Simulation summary

| Formula | Symmetry | System | Functional | Remark | Result | experimental value |
|---|---|---|---|---|---|---|
| rhombohedral GePbTe$_2$ | No. 160 | - | r²SCAN+rVV10 | without LO-TO splitting | highest phonon wavenumber at q = 0 (without LO–TO splitting) 160 cm^-1 | - |
| orthorhombic AgO$_4$PtRh | No. 74 | - | DFT-r2SCAN | - | modulus of elasticity in shear 39 GPa; Young modulus 108 GPa | - |
| Ti2Re | I4/mmm | - | r²SCAN, intrinsic part, bands filled at 300 K | without its moments | r2SCAN spin Hall conductivity with spin polarization parallel to the spin current 19 ħ/e S/cm; r2SCAN SHC -90 ħ/e S/cm | - |
| orthorhombic P$_5$Sc$_4$Zr | No. 71 | - | DFT-r2SCAN | - | modulus of elasticity in shear 77 GPa; Young modulus 187 GPa | - |
| FeAl3 | P42/mnm | - | DFT-HSE06 | - | 300 K lattice thermal conductivity (LTC) along a from the Peierls–Boltzmann equation using HSE06 11.06 W/mK; BTE-calculated LTC along the b axis at room temperature using HSE06 11.06 W/mK; lattice thermal conductivity along the c axis at room temperature (BTE, HSE06) 8.96 W/mK; κ-weighted median phonon MFP (HSE06, BTE, 300 K) 51.6 nm; average lattice thermal conductivity without isotope scattering at room temperature from the Boltzmann transport equation using HSE06 10.38 W/mK; relative contribution of four-phonon processes to the scattering of heat-carrying modes at room temperature, from the Boltzmann transport equation with HSE06 3.2 % | FeAl3 (C2/m): thermal conductivity = 7.95 W/(m K) (thin reaction layer between steel and cast Al) |
| Ta2As | Pnnm | - | r²SCAN+rVV10 | - | V/N 16.8 Å³/atom | - |
| LaPaO4 | R-3m | temperature: 300 | DFT-r2SCAN | - | lattice thermal conductivity along [001] at room temperature obtained by solving the BTE with r2SCAN force constants 9.67 W/mK | - |
| tetragonal Au$_3$CuH | No. 129 | - | DFT-r2SCAN | - | formation energy per atom 0.09 eV atom⁻¹ | - |